Calculated properties

HSE06 predicts that B on Si's site next to a vacancy of C in 4H-SiC in P63mc (4H polytype, charge 0, spin 1/2, on the hexagonal site of C and the quasi-cubic site of Si, about Cs symmetry, nucleus: C with 4 Si at 1.87 to 1.88 Å, 1.88 Å from the atom with the most spin) has a ¹³C hyperfine A-tensor eigenvalue closest to zero of 10.2 MHz, a principal ¹³C hyperfine coupling constant of intermediate magnitude of 10.6 MHz, a ¹³C hyperfine tensor eigenvalue with the largest absolute value of 21.2 MHz and a core contribution to A_iso(¹³C) of -2.86 MHz. r²SCAN gives the P63mc phase of ZnO incorporating 2.6×10²¹ Mo atoms per cm³ in place of 6.25% of its Zn atoms (neutral dopants in a periodic supercell, undoped r2SCAN lattice parameters, without SOC) (remark: not checked against measurements) a proportion of the CBM wavefunction residing on Mo of 3.1 % and a CBM exchange splitting ΔEex (minority − majority) of 0.091 eV. r2SCAN+rVV10//rev-vdW-DF2 predicts that H atom transfer from adsorbed PH2 to the Si-terminated Mo3Si(110) surface, leaving PH* (remark: not checked against measurements) has a reaction energy E_rxn, non-interacting separate adsorbates of -0.39 eV. optB86b-vdW gives an antiparallel bilayer of HfS2 on GaS midway between AbbA BaC and AbbA CbA stacking (sites lettered from the bottom, anions in capitals, strained to a common lattice) (remark: not checked against measurements; sensitive to the choice of valence shells) a stacking energy relative to AbbA BaC of 6.04 meV per unit cell and a van der Waals gap (distance between facing atomic planes) of 3.161 Å. r²SCAN gives the Σ3 (111)[1-10] symmetric tilt grain boundary in fcc Cu (pulled along its normal at 0 K with the lateral lattice held, 12-site bicrystal 2.5 Å across at its narrowest with boundaries 12 Å apart, 450 eV cutoff, strain counted from the clean bicrystal's length) (remark: not fully relaxed) a distance from the center of the largest void to the nearest nucleus at 21% strain of 2.4 Å and a largest lateral slip between neighbouring atoms (at 21% strain) of 0.3 Å. r2SCAN+rVV10//rev-vdW-DF2 gives the reaction Ir(CH2CHCHCH2)Cp(g) + 15/2 chd(g) → Ir(s) + 17/2 C6H6(g) + 4 H2(g) + 3 CH4(g) (chd: 1,3-cyclohexadiene) (remark: this method missed its lab check, putting depositions too far uphill) a ΔE_rxn (electronic) of -6.35 eV, a ΔrG at 200 °C, pi = 1 bar for every gas of -11.21 eV, a ΔrG at 300 °C, pi = 1 bar for every gas of -12.02 eV and a ΔrG at 400 °C, pi = 1 bar for every gas of -12.85 eV. r2SCAN-D4//ωB97X-D3(BJ) predicts that the gas-phase ion-pair formation e⁻ + SiHFCl → SiHF⁺ + Cl⁻ + e⁻ (remark: not checked against measurements) has a thermodynamic threshold (T = 0 K) of 9.39 eV. r2SCAN+rVV10 gives w-AlN:Lu with Lu at 33.3% of cation sites (fully relaxed, single Al32Lu16N48 SQS) (remark: not checked against measurements) a lattice parameter a of 3.311 Å and a unit-cell edge c of 5.110 Å. r2SCAN on r2SCAN+rVV10 geometries gives the reaction Ti-O + H2 → Ti-H + H-O of one molecule with one Ti-O bond in amorphous TiO2 (lowest found in a search over such bonds) (remark: barely checked against measurements; a learned potential made the glass; probably about 0.2 eV too low, to judge by coupled cluster on molecules; the search is unsure in glasses with a metal; reducing the cations instead may be far more favourable; the attacked bond doesn't fully break) a barrier height ΔE‡ relative to the infinitely separated molecule and glass of 1.26 eV. r2SCAN ΔSCF on r2SCAN+rVV10 geometries gives a surface N atom (bonded to 2 H and Si, and to Ga of the adsorbate; donating an H bond to N; level with the adsorbate-free surface's top heavy atom) beside intact adsorbed GaEt3 on NH2- and NH-covered beta-phase Si3N4(0001) (6.0 and 6.0 per nm², respectively) (areal coverage of 0.67 per square nanometer) (remark: its lab check passed, but had no case like this) a N 1s core-electron binding energy (CEBE) from the adsorbate-free substrate's vacuum level on a scale anchored to one measured line of 402.49 eV, a N 1s relative binding energy (substrate line set to zero) of 2.07 eV, an initial-state term of ΔEB(N 1s) relative to the substrate line of 1.49 eV and a final-state component of the N 1s CLS (referenced to the substrate line) of 0.58 eV. B3LYP-D4/C-PCM gives the second transition state in the aqueous cleavage of the Si-N bond of Si(NH2)3-NH2 (a cluster model of silicon nitride) by water (helped by acetic acid) (3 further explicit waters, etchant at 1 mol/L, associative path; at this point: H transfer) a Si–N distance to the leaving group of 2.029 Å and an abs(ν_imag) of 738 cm^-1. r2SCAN on HSE06 geometries predicts that a N-on-O substitution adjacent to F at an interstitial site (N(O)–F(i)) in α-quartz silica (charge -1, spin 1/2, about C1 symmetry, nucleus: O with 2 Si at 1.60 to 1.63 Å, 2.74 Å from the atom with the most spin) has an eQV_zz/h at the ¹⁷O nucleus of -5.02 MHz and a ∫(ρ↑ − ρ↓) dV over the atom's Voronoi cell of 0.008 electrons. CCSD(T)//ωB97X-D3(BJ) predicts that the gas-phase ligand-exchange reaction Ga(CH3)3 + Zn(C2H5)2 → Ga(C2H5)(CH3)2 + Zn(C2H5)(CH3) (remark: not checked against measurements) has a heat of reaction ΔH at 298 K of -5.7 kJ mol⁻¹. rev-vdW-DF2 predicts that CH2CCHC(CH2)O* → CH2C(O)CHCCH* + H* on the Sc/Si-terminated ScSi(010) surface (lattice constants c < a < b) (remark: not checked against measurements) has a reaction energy E_rxn, non-interacting separate adsorbates of -0.01 eV. PBEsol ΔSCF on HSE06 geometries predicts that an O atom (bonded to 3 Hf at 2.04 to 2.14 Å; 6.0 Å into the monoclinic HfO2 from the interface) in a stack of m-HfO2(001)/a-SiO2 heterostructure (remark: atoms' shifts narrowly missed their lab check; one small model of the interface) has an O 1s photoemission peak shift on the binding-energy scale, measured from the mean position inside the monoclinic-phase HfO2 of -0.20 eV, an initial-state part of the O 1s shift (relative to the mean line inside the monoclinic HfO2) of -0.20 eV and a final-state (screening) part of the O 1s shift (relative to the mean line inside the monoclinic HfO2) of 0.00 eV. rev-vdW-DF2 predicts that Hf(NEt2)4 adsorbed on TiN(111), with a full layer of O in the places of the next N (molecular adsorption, coverage 0.68 nm⁻²) (remark: an idealized termination; a bond of the surface opens) has a shortest N_ads–Ti_surf bond distance of 2.05 Å. RPBE//rev-vdW-DF2 gives the reaction Ta(NH)Cl4* + H* → Ta(NH)Cl3* + HCl* on N-terminated ε-TaN(10-11) (remark: a bond is so stretched that an adsorbate may be little more than its pieces; the barrier may be far too high, as the path may not begin at the reactant's lowest pose; only an estimate, as no saddle converged; a reactant or product has no intact minimum) an ETS − EIS, with the reactants adsorbed separately as the initial state of 2.33 eV. DD-PBE0 on HSE06 geometries predicts that a Mg-on-Hf substitution (Mg(Hf)) in monoclinic hafnium oxide (q = -1, S = 1/2, approximately C1 symmetry) (remark: this charge is never the stable one) has a total spin population on the Hf atoms of -0.03 electrons, a total spin population on the Mg atoms of 0.00 electrons and a total spin population on the O atoms of 1.03 electrons. transition-state theory on rev-vdW-DF2//r2SCAN+rVV10 gives HfCl4 adsorbed on a full inhibitor layer of acetylacetone (enol) (bound by Hacac → C5H7O2* + ½ H2; 2.7 per nm²) on clean Co(0001) surface (A = 1.47 nm², P = 10 Pa) (remark: not checked against measurements; with estimated vibrations) a log10 of the equilibrium fractional coverage by the intact molecule at 250 °C, ignoring reactions of -10.2. r2SCAN+rVV10 gives a parallel bilayer of MoSe2 with its upper layer shifted 1/6 of the cell's long diagonal from AbA AbA stacking (under a vertical pressure of 4 GPa, sites lettered from the bottom, anions in capitals, AbA BcB is at 1/3) (remark: not checked against measurements) an enthalpy relative to AbA BcB stacking of 123.34 meV per unit cell, a van der Waals gap (distance between facing atomic planes) of 3.214 Å and an electrostatic potential difference (vacuum above minus vacuum below) of -18.7 mV. HSE06-D3(BJ)//r2SCAN+rVV10 gives the reaction O-[C3H9Si]* + Ru(EtCp)2 → O-Ru(EtCp)* + [C3H9Si]EtCp (Ru(EtCp)2 = bis(ethylcyclopentadienyl)ruthenium) at a full inhibitor layer of (dimethylamino)trimethylsilane (bound by SiMe3(NMe2) + H* → SiC3H9* + C2H7N; 3.9 per nm²) on a-Ta2O5 with an OH site density of 4.7 sites/nm² (lateral cell area: 1.27 nm²) (remark: not checked against measurements; crowded by its periodic images; from a constrained structure, not a true saddle; one patch of a glass that a learned potential made; the slab has a lower form) a transition-state energy relative to the adsorbed state of 6.71 eV. r2SCAN+rVV10//rev-vdW-DF2 gives the reaction 1/2 [RuCl4]2(g) + 2 [AlH(CH3)2]2(g) → Ru(s) + 4 Al(CH3)2Cl(g) + 2 H2(g) (remark: this method missed its lab check, putting depositions too far uphill) a ΔE_rxn (electronic) of -4.67 eV, a ΔrG at 200 °C, pi = 1 bar for every gas of -7.36 eV, a ΔrG at 300 °C, pi = 1 bar for every gas of -7.88 eV and a ΔrG at 400 °C, pi = 1 bar for every gas of -8.40 eV. transition-state theory on rev-vdW-DF2//r2SCAN+rVV10 gives pyridine adsorbed on AlN(0001) surface terminated by NH2 on three quarters of the top Al and by NH3 on the remaining quarter (lateral cell area: 1.00 nm²) (remark: not checked against measurements; the polar slab has an unscreened field) an Arrhenius parameter Ea of molecular desorption at 250 °C of 0.33 eV, a log10(k_des/s⁻¹) for molecular desorption at 150 °C of 11.8, a log10(k_des/s⁻¹) for molecular desorption at 250 °C of 12.6 and a log10(k_des/s⁻¹) for molecular desorption at 350 °C of 13.1. HSE06 (partly with r2SCAN force constants) + T-matrix and Boltzmann transport gives Al at an interstitial site (Al(i)) in ZB gallium arsenide (charge +1, defect conc. 1E20 cm-3, w/o free-carrier scattering) (remark: the same calculation in r2SCAN missed its lab check on dopants that give free carriers; the defect's scattering is probably a little low) a κ_lat at 300 K with boundary scattering (L = 20 nm) of 5.32 W/m·K, a κ_lat at 300 K with boundary scattering (L = 100 nm) of 9.75 W/m·K and a κ_lat at 300 K with boundary scattering (L = 1000 nm) of 16.6 W/m·K. RPBE ΔSCF on r2SCAN+rVV10 geometries predicts that an N atom (in C6H18N3Ti; bonded to 2 C and Ti, and to Mo of the surface; one of 2 alike) of the adsorbed product of the step Ti(NMe2)4 → Ti(NMe2)3* + NMe2* on clean Mo(110) surface (areal coverage of 0.89 per square nanometer) (remark: its lab check passed, but had no case like this; the product may have lower forms) has a binding energy of the N 1s photoemission line (zero at the Fermi level, calibrated using one measured line) of 398.56 eV. ωB97M-V/SMD//B3LYP-D4 gives the reaction HF + Si(NH2)(OSiH3)3 → SiF(NH2)(OSiH3)2 + SiH3(OH) in aqueous solution (undissociated solutes at 1 mol L⁻¹ in pure water, no explicit solvent molecules) (remark: checked against only a few measurements; the continuum hydrates HF too weakly) a Gibbs free energy of reaction at 25 °C of -33.0 kJ mol⁻¹ and an electronic reaction energy of -24.6 kJ mol⁻¹. r2SCAN+rVV10 predicts that atomic F adsorbed on bare diamond(100), with symmetric dimers (2×1) (surface concentration 0.99E14 cm-2) has a net Bader charge of the adsorbate of -0.67 e, a shift in the local vacuum level above the surface upon adsorption of 0.07 eV and an absolute net spin population of the adsorbate from Hirshfeld analysis of 0.01 μB. LAK on r2SCAN geometries predicts that an O atom (bonded to 2 Ga and 2 Zn at 1.86 to 2.06 Å) in amorphous ternary oxide containing gallium and zinc in a mole ratio of 2 to 1 (quenched sample no. 2, free of defects) (remark: such values missed their lab check; a learned potential made the glass; the sign means little, as η is near 1) has a C_Q (e²qQ/h) of ¹⁷O of -2.40 MHz. rev-vdW-DF2 gives Br atom transfer from adsorbed CH3Br to the Si-terminated TaSi2(10-12) surface, leaving CH3* (remark: not checked against measurements) a reaction energy E_rxn, non-interacting separate adsorbates of -1.78 eV. PBE0-D3(BJ)/SMD//B3LYP-D4 predicts that the aqueous oxidation of the Ge-H bond of GeF3-H by HO2⁻ (3 further explicit waters, etchant at 1 mol/L, an alternative to the lowest path found, multistep oxidation) (remark: this method missed its lab check; rough, as a constrained structure stands in for a saddle; ωB97M-V's barriers for Ge and SiGe are far above those from measured etch rates) has a Gibbs energy of activation at 25 °C taken as the largest increase from the reactants or any preceding minimum of 112.1 kJ mol⁻¹. a collision-limit estimate on CCSD(T)//PBE0-D3(BJ) gives the gas-phase reaction PPh3 → PPh2 + Ph (remark: not checked against measurements) a log10 of the upper-bound first-order rate constant (s⁻¹) in the high-pressure limit at 200 °C of -16.9, a log10 of the upper-bound first-order rate constant (s⁻¹) in the high-pressure limit at 300 °C of -10.4 and a log10 of the upper-bound first-order rate constant (s⁻¹) in the high-pressure limit at 400 °C of -5.7. LAK on r2SCAN geometries predicts that an O atom (bonded to 2 In and 1 Ga; 3.02 Å from the defect) at interstitial H (charge -1; as H on metal; nearest metals In at 1.9 Å, In at 1.9 Å, In at 2.8 Å, In at 3.0 Å and In at 3.3 Å) in amorphous ternary oxide containing indium and gallium in a mole ratio of 2 to 1 (remark: such values missed their lab check; a learned potential made the glass; usually not the lowest form at this charge; includes a lasting rearrangement of the glass) has a C_Q (e²qQ/h) of ¹⁷O of 3.82 MHz.